Computed values

GGA-PBE gives CuAu-type MgIn a wavenumber of the lowest-lying optical phonon at the Brillouin zone centre (negative if imaginary) of 123.8 cm^-1.
GGA-PBEsol gives Ba1 Mn1 O6 Si1 W1 in F4̄3m a density ρ of 6.673 g/cc, an average nearest-neighbor distance ⟨d_NN⟩ of 2.118 Å, an a of 7.926 Å and an average of the 12 shortest interatomic distances from the Si site of 2.803 Å.
GGA-PBEsol predicts that LiTiAg2 in Fm-3m has a density of states N(E) averaged over approximately E_F ± 0.2 eV of 0.994 states/eV per atom and a mean Fermi velocity ⟨v_F⟩ of 2.958 10⁵ m/s.
rSCAN gives a nanosheet of As1 P1 (biaxial in-plane strain ε = +0.75%) a conduction band minimum below the vacuum level of 3.9 eV.
GGA-PBE gives Nb2 O10 P1 Ta1 in P4mm a hole effective mass m_h* harmonically averaged over directions of 1.502 m_0.
GGA-PBE predicts that scheelite-type silver perrhenate (remark: doubtful) has an average nearest-neighbor distance ⟨d_NN⟩ of 1.875 Å.
LDA (VWN) gives trigonal selenium (-3.6% equibiaxial strain in (0001), other strain components zero) a calculated VBM–CBM gap of 0.2 eV. In the lab, unstrained Se (gray, helical chains, P3121) shows a band gap of 1.84 eV.
GGA-PBE gives the indium aluminum nitride InAlN₂ in P3m1 (in the unit cell of GaAlN₂) an average nearest-neighbor distance ⟨d_NN⟩ of 1.875 Å and an average of the 4 shortest interatomic distances from the In site of 2.025 Å.
r2SCAN meta-GGA predicts that a nanosheet of copper tungsten sulfide (Cu₂WS₄) (uniaxial strain ε_yy = +4%, y in-plane and ⊥ shortest lattice vector) has a wavenumber of the lowest-lying optical phonon at the Brillouin zone centre (negative if imaginary) of 93.62 cm^-1.
r2SCAN meta-GGA gives KCrS2 in R-3m (spins ferromagnetic) a largest local spin magnetic moment μ_spin of 3.097 Bohr magnetons. When KCrS2 (R-3m) is measured, the ordered moment is 3.04 μB (for Cr, powder neutron diffraction).
DFT-LDA predicts that the indium gallium selenide InGaSe₂ in R3m (+1% (0001) biaxial strain) (remark: without LO-TO splitting) has a maximum zone-center phonon frequency (no LO-TO splitting) of 267 cm^-1.
rev-vdW-DF2 gives CrMnCl3Br3 in R3 a density of states N(E) averaged over approximately E_F ± 0.2 eV of 0.646 states/eV per atom, a spin polarization near E_F of 99.95 % and a largest local spin magnetic moment μ_spin of 3.643 Bohr magnetons.
WC predicts that zincblende gallium nitride in F4̄3m (remark: doubtful: it includes the strain energy of another functional's geometry) has an energy difference ΔE with respect to the wurtzite phase of 5.27 meV per atom.
GGA-PBE gives the strontium magnesium nitride Sr₃Mg₃N₄ in P2/m a mean distance between the Sr site and its first-shell neighbors of 2.790 Å.
GGA-PBEsol gives LuScSi2O7 in C2 (+3% biaxial strain in the (001) plane, other dimensions held) a strain-induced change in total energy of 22.14 meV per atom and a direction-averaged in-plane stress σ_ip (positive for tension) of 9.753 GPa.
GGA-PBEsol gives MnVO3 in R-3 (at 6 GPa) a magnetic moment per atom of 0.8 μB per atom.